Computed values

DFT (r2SCAN) predicts that ZrNb5C4 [C2/m] has a 4d orbital population per Zr atom (occupied states) of 2.9, a 4d orbital population per Nb atom (occupied states) of 4.0, a niobium 4d band centre (filled states only, Fermi level at zero) of -2.82 eV, a 2p orbital population per C atom (occupied states) of 3.2 and a carbon 2p band centre (filled states only, Fermi level at zero) of -4.03 eV.
DFT (r2SCAN) predicts that TaPd12Cu6 [R-3] has an average QTAIM atomic volume of Ta of 12.3 Å3, an average QTAIM atomic volume of Pd of 15.4 Å3 and an average QTAIM atomic volume of Cu of 11.5 Å3.